Simulation summary

* Pt₂ZrIn (Fm-3m), r²SCAN geometry: LAK (remark: the lattice has imaginary phonons at 295 K in one or more functionals) Sharvin conductance per unit area through the (001) plane 0.685 ×10¹⁵ S/m², Sharvin conductance per unit area through the (110) plane 0.751 ×10¹⁵ S/m², Sharvin conductance per unit area through the (111) plane 0.807 ×10¹⁵ S/m²
* potassium graphite (KC₈), structure optimized with r2SCAN, axes chosen so that c > b > a: LAK Sharvin conductance per unit area through the (111) plane 0.425 ×10¹⁵ S/m²